| formula | system | functional | remark | quadrupole coupling eQVzz/h of ²⁵Mg [MHz] | net spin on the atom (in its Voronoi cell) [electrons] |
|---|---|---|---|---|---|
| B1 magnesium oxide | vacancy-H pair ($\mathrm{V_{Mg}}$–$\mathrm{H_{i}}$), charge 0, spin 1/2, about C4v symmetry, nucleus: Mg with 6 O at 2.01 to 2.23 Å, 2.23 Å from the atom with the most spin | r2SCAN on HSE06 geometries | HSE06, which gave the structure, may spread the hole too far | 4.49 | 0.005 |